Calculated properties

Task: estimate the rev-vdW-DF2 result for Rh(CH2CHCH2)3* on CH2CHCH2-precovered Rh(111), 3.2 CH2CHCH2 nm⁻² (supercell area of 1.57 nm²) (remark: this method missed its lab check on clean surfaces; it may split as it lands; it binds differently on the clean surface).
Answer: shift in adsorption energy vs. the clean surface (positive if weaker) 1.37 eV

Q: What does r2SCAN+rVV10//rev-vdW-DF2 give for RuCl2(CO)3 adsorbed on the Ru(0001) surface precovered with 7.9 × 10^14 O atoms/cm² (supercell area of 1.02 nm²) (remark: the same calculation in rev-vdW-DF2 missed its lab check on clean surfaces; an adsorbed state may be short-lived; it may split as it lands)?
A: The shift in adsorption energy vs. the clean surface (positive if weaker) is 1.99 eV.